hybrid DFT (HSE06) gives a (100)-oriented Al₂BaTe₄ surface (P4/nbm) (12.7 Å slab) a calculated band gap of 2.64 eV. LAK predicts that a (010)-oriented InAgSe₂ surface (Pna2₁) (17.1 Å slab) has a calculated band gap of 1.28 eV. As measured, bulk InAgSe2 (chalcopyrite, I-42d) has a band gap of 1.24 eV (direct). MGGAC gives a (010)-oriented Sn₃InPt₂Sr₂ surface (Cm) (11.1 Å slab) a calculated band gap of 0.00 eV. DFT (r2SCAN) gives a (112̄0)-oriented Pd₂HfP₂ surface (P3̄m1) (5.8 Å slab) a calculated band gap of 0.00 eV. HSEsol gives AlCu₅Pt₄ (P1̄) a calculated band gap of 0.00 eV. hybrid DFT (HSE06) gives AlSc₂P₃ (C222) a calculated band gap of 2.28 eV. rev-vdW-DF2 gives SnPtTe2S2 (P-1) a calculated band gap of 0.00 eV. AM05 gives Au₂Ti₂C (R3̄m) a calculated band gap of 0.00 eV. hybrid DFT (HSE06) gives AgCs₃O (P6₃/mmc) a calculated band gap of 2.16 eV. MS1 predicts that SnTe (Pnma) has a calculated band gap of 0.00 eV. As measured, SnTe (phase not stated) has a band gap of 0.3 eV (8e+20 carriers per cm³, 4.2 K, p-type, tunnelling). DFT (r2SCAN) gives a (110)-oriented AlRuVTa surface (F4̄3m) (6.6 Å slab) a calculated band gap of 0.00 eV. hybrid DFT (HSE06) gives a (100)-oriented MgCs₂Cl₄ surface (I4/mmm) (12.6 Å slab) a calculated band gap of 5.23 eV. DFT (PBEsol) predicts that a (010)-oriented Rh₂W surface (Pnma) (8.7 Å slab) has a calculated band gap of 0.00 eV. PBEsol+DMFT predicts that Co₃VTa₂ (P6₃/mmc) has a calculated band gap of 0.00 eV. TASK predicts that the (110) surface of KTlSe3 (Cmc21) (6.0 Å film) has a calculated band gap of 2.29 eV. rev-vdW-DF2 predicts that SnNaF₂Br (P2₁/m) has a calculated band gap of 3.20 eV. OFR2 predicts that ZrPd2Al5 (I4/mmm) has a calculated band gap of 0.00 eV. PBEsol+DMFT predicts that RuSb (Pnma) has a calculated band gap of 0.00 eV. Experimentally, it has a band gap of 0 eV (a metal, no gap). PBEsol+DMFT gives a (001) film of VFe2Pt2 (about 8 Å thick ({110} on the underlying tetragonal axes), with Ni for the outermost Pt) a calculated band gap of 0.00 eV. HISS gives a (100)-oriented In₅N₂P₂Sb surface (I4̄m2) (3.9 Å slab) (remark: doubtful: the gap is so narrow that the bands may be crossed or inverted) a calculated band gap of 0.05 eV. GW (G0W0 from r²SCAN) predicts that a free-standing 2D crystal of Ga₃InTe₂Se₂ (Cm) (layer number N = 1) has a calculated band gap of 2.28 eV. DFT (r2SCAN) gives Zr₂O (Pnnm) a calculated band gap of 0.00 eV. MS1 predicts that a free-standing 2D crystal of SiTe (C2) (layer number N = 1) has a calculated band gap of 0.95 eV. When bulk SiTe (amorphous) is measured, the optical gap is 1.24 eV (mobility edge to mobility edge transition, pump-probe reflectivity). DFT (LDA) gives a (101̄0)-oriented Sn₆CuAu₅ surface (P3̄1m) (6.4 Å slab) a calculated band gap of 0.00 eV.